InGaZnO4 quenched into the amorphous state at 270 K ps⁻¹, O atom (bonded to 2 In, 1 Ga and 1 Zn; 3.12 Å from the defect) at interstitial H (charge -1; as a hydroxyl; nearest metals Zn at 2.3 Å, In at 2.5 Å, In at 2.6 Å, In at 2.7 Å and In at 2.9 Å) by HSE06 on r²SCAN geometries (remark: such values missed their lab check; a learned potential made the glass; metals trap two of the electrons, and in HSE06 such forms are almost never as stable as charge +1) → ¹⁷O C_Q 2.35 MHz